Computed values

- monoclinic SbO2IF8 (No. 14), at 4 GPa: rVV10 lowest optical phonon at the zone centre (negative if imaginary) 57.87 cm⁻¹
- rock-salt TlCl (No. 225), +2% biaxial strain in the (110) plane, other dimensions held: DFT-PBEsol lowest optical phonon at the zone centre (negative if imaginary) 58.02 cm⁻¹, mean electronic relative permittivity 4.447, long-wavelength refractive index (mean over directions) 2.109 [expt.: unstrained TlCl (Pm-3m): electronic permittivity 5.1 (square of refractive index), refractive index 2.247 (at 589 nm, 298 K)]
- tetragonal Cs3GaF6 (No. 139): SevenNet-l3i5+D3(BJ) (machine-learned potential) lowest optical phonon at the zone centre (negative if imaginary) -109.1 cm⁻¹
- monoclinic NbW4Mo (No. 12): DFT-HSE06 lowest optical phonon at the zone centre (negative if imaginary) 153.4 cm⁻¹
- triclinic C24H12B2N4S4 (No. 2), at 0.5 GPa: r²SCAN+D3(BJ) lowest optical phonon at the zone centre (negative if imaginary) 36.65 cm⁻¹
- monoclinic Mg2CuHg3O6 (No. 12): MACE-MPA-0 (machine-learned potential) lowest optical phonon at the zone centre (negative if imaginary) 59.47 cm⁻¹
- trigonal Ti2SiMoC4 (No. 156): MACE-MPA-0 (machine-learned potential) lowest optical phonon at the zone centre (negative if imaginary) 46.19 cm⁻¹
- monoclinic TiCrNb2C4 (No. 12): MACE-MPA-0 (machine-learned potential) lowest optical phonon at the zone centre (negative if imaginary) 46.91 cm⁻¹
- Be2NiPdO6 (R3): PET-OMat-S (machine-learned potential) lowest optical phonon at the zone centre (negative if imaginary) 244.3 cm⁻¹
- tetragonal CHN (No. 107): rVV10 lowest optical phonon at the zone centre (negative if imaginary) 215.5 cm⁻¹
- orthorhombic Sn2Si2CGe3 (No. 35): PET-OMAD-S (machine-learned potential) lowest optical phonon at the zone centre (negative if imaginary) 60.46 cm⁻¹
- distorted-rutile NbO2 (No. 88), +1% biaxial strain in the (001) plane: DFT-HSE06 lowest optical phonon at the zone centre (negative if imaginary) 77.35 cm⁻¹